Simulation summary

According to HISS+SOC, ordered AlAs<sub>0.5</sub>P<sub>0.25</sub>Sb<sub>0.25</sub> (I-4) has an electron effective mass of 0.28 electron masses.

According to DFT-r2SCAN, CdMg7S5Se3 (P3m1) has an electron effective mass of 0.32 electron masses.

According to BLYP, ordered Cs<sub>0.5</sub>Rb<sub>0.5</sub>CaSb (P4mm) has an electron effective mass of 0.22 electron masses.

According to DFT-HSE06, ordered Al<sub>0.5</sub>In<sub>0.5</sub>P<sub>0.25</sub>As<sub>0.25</sub>Sb<sub>0.5</sub> (Cm) has an electron effective mass of 0.09 electron masses.

According to DFT-PBEsol, Cs<sub>5</sub>HBr<sub>4</sub> (I4/m) has an electron effective mass of 0.65 electron masses.

At the DFT (LDA) level, Sr3ZnO4 (Cmmm) shows an electron effective mass of 0.29 electron masses.

At the TM level, Ag<sub>2</sub>CaSiTe<sub>4</sub> (I-42m) shows an electron effective mass of 0.20 electron masses.

According to r2SCAN+D4, Ba<sub>3</sub>CaSbTe<sub>2</sub>Cl (Immm) has an electron effective mass of 0.40 electron masses.

At the GLLB-SC level, BeHgZnSe3 (Imm2) shows an electron effective mass of 0.12 electron masses.

According to DFT-PBEsol, Cs2TiTeO6 (Fm-3m) has an electron effective mass of 0.44 electron masses.

At the BEEF-vdW level, ordered Ba<sub>0.5</sub>Sr<sub>0.5</sub>CuSF (P4mm) shows an electron effective mass of 0.36 electron masses.

At the DFT-PBEsol level, ordered AlAs<sub>0.25</sub>P<sub>0.75</sub> (Pmm2) shows an electron effective mass of 0.30 electron masses.

At the DFT-PBEsol level, In3Al4As7 (R3m) shows an electron effective mass of 0.05 electron masses.

At the PBEsol+U level, MgZnHfO<sub>4</sub> (Cm) shows an electron effective mass of 0.41 electron masses.

According to DFT (LDA), SrMgTe<sub>2</sub> (R-3m) has an electron effective mass of 0.28 electron masses.

According to DFT-PBEsol, ordered Mg<sub>0.25</sub>Cd<sub>0.5</sub>Hg<sub>0.25</sub>Te (P3m1) has an electron effective mass of 0.04 electron masses.

At the r2SCAN+D3(BJ) level, Hg<sub>3</sub>GeS<sub>4</sub> (P1) shows an electron effective mass of 0.44 electron masses.

At the N12 level, ordered RbSi<sub>0.5</sub>Ge<sub>0.5</sub>H<sub>3</sub> (Pm) shows an electron effective mass of 0.69 electron masses.

According to DFT-PBEsol, Mg2Hg2ZnS5 (R3m) has an electron effective mass of 0.11 electron masses.

At the PBEsol+D3(BJ)+SOC level, AlB2P2As (I-4m2) (remark: doubtful) shows an electron effective mass of 0.38 electron masses.

At the SCAN+rVV10 level, Ca2CdSO6 (R-3) shows an electron effective mass of 0.48 electron masses.

According to DFT-PBEsol, Pb<sub>4</sub>SnTe<sub>5</sub> (C2/m) (remark: doubtful) has an electron effective mass of 0.12 electron masses.

At the DFT (LDA) level, BAlPSb (R3m) shows an electron effective mass of 0.30 electron masses.

At the rev-vdW-DF2 level, SnGe<sub>5</sub>S<sub>2</sub>Te<sub>4</sub> (Cm) (remark: doubtful) shows an electron effective mass of 0.25 electron masses.

According to DFT-HSE06, BaSrAuP (F-43m) has an electron effective mass of 0.16 electron masses.

According to DFT-HSE06, In<sub>2</sub>Ga<sub>4</sub>AsP<sub>3</sub>Sb<sub>2</sub> (C2) has an electron effective mass of 0.07 electron masses.

According to DFT-r2SCAN, In<sub>5</sub>AlP<sub>6</sub> (P3m1) has an electron effective mass of 0.11 electron masses.

At the DFT (LDA) level, Na<sub>3</sub>AuI<sub>2</sub> (I4/mmm) shows an electron effective mass of 0.54 electron masses.

At the r2SCAN+D3(BJ) level, ordered SbSeI<sub>0.25</sub>Cl<sub>0.75</sub> (Cm) shows an electron effective mass of 0.29 electron masses.

At the DFT-r2SCAN level, K<sub>2</sub>ThSnS<sub>4</sub> (P2/m) shows an electron effective mass of 0.93 electron masses.

At the DFT-PBEsol level, CaGeSeO<sub>6</sub> (P312) shows an electron effective mass of 0.56 electron masses.

According to DFT-r2SCAN, CaGe<sub>4</sub>O<sub>9</sub> (C2) has an electron effective mass of 0.36 electron masses.